Simulation summary

- vanadium aluminium carbide MAX phase (No. 194): hybrid DFT (HSE06) density of states within about 0.4 eV of the Fermi energy 0.409 states/eV per atom
- Yb5Cu2Cd (No. 69), Lu-on-Yb substitution (3-fold site), 1 in every 20 substituted: DFT-PBEsol (remark: doubtful) density of states within about 0.4 eV of the Fermi energy 5.222 states/eV per atom
- MgPtPdAu (Pmmm), neutral Au vacancy, 32-atom cell: r2SCAN+SOC density of states within about 0.4 eV of the Fermi energy 0.540 states/eV per atom
- neptunium diboride (NpB2) (No. 191), neutral vacancy on the Np sublattice, 24-site supercell: hybrid DFT (HSE06) density of states within about 0.4 eV of the Fermi energy 0.455 states/eV per atom, DOS spin polarization near EF 5.93 %, net spin magnetisation per cell 1.338 μB, maximum site-projected spin moment 2.886 μB
- Mo2GaC MAX phase (P63/mmc), Cr substituting for Ga, 1 in 8: DFT-PBEsol density of states within about 0.4 eV of the Fermi energy 0.627 states/eV per atom, DOS spin polarization near EF 9.19 %, net spin magnetisation per cell 2.599 μB, maximum site-projected spin moment 2.675 μB
- NiAs-type AuSn, Y-on-Sn substitution, doped with 6.25% yttrium: HISS density of states within about 0.4 eV of the Fermi energy 0.273 states/eV per atom
- ordered In1.5Ga1.5Se4 (No. 166), S-on-Se substitution (next to 2 Ga and 2 In), 1 in every 16 substituted: BEEF-vdW density of states within about 0.4 eV of the Fermi energy 0.274 states/eV per atom
- Ta2Nb4As3P3 (No. 44), neutral vacancy on the Ta sublattice (next to 2 As and 4 P), 48-site supercell: r2SCAN+SOC density of states within about 0.4 eV of the Fermi energy 0.348 states/eV per atom
- V2MoMn (Fm-3m), Zn substituting for Mn, 1 in 8: AM05 density of states within about 0.4 eV of the Fermi energy 0.725 states/eV per atom
- Zr5Si3N (No. 193), Hf-on-Zr substitution (8-fold site), 1 in every 20 substituted: r2SCAN+D3(BJ) density of states within about 0.4 eV of the Fermi energy 0.398 states/eV per atom
- IrCoGe4 (No. 123), Pt-on-Ir substitution, 1 in every 4 substituted: hybrid DFT (HSE06) density of states within about 0.4 eV of the Fermi energy 0.253 states/eV per atom
- Sc3RhAu2 (No. 123), neutral vacancy on the Rh sublattice, 24-site supercell: SCAN+rVV10 density of states within about 0.4 eV of the Fermi energy 0.643 states/eV per atom
- Nb3Te4 (P63/m): hybrid DFT (HSE06) density of states within about 0.4 eV of the Fermi energy 0.282 states/eV per atom
- K2TaSnO6 (No. 225), Sb-on-Sn substitution, 1 in every 4 substituted: DFT (LDA) density of states within about 0.4 eV of the Fermi energy 0.417 states/eV per atom
- CoCuIn (No. 63), Sn-on-In substitution, 1 in every 8 substituted: DFT (LDA) density of states within about 0.4 eV of the Fermi energy 0.807 states/eV per atom, net spin magnetisation per cell 0.068 μB, maximum site-projected spin moment 1.097 μB
- Ti8CN3 (No. 115): DFT-PBEsol density of states within about 0.4 eV of the Fermi energy 0.527 states/eV per atom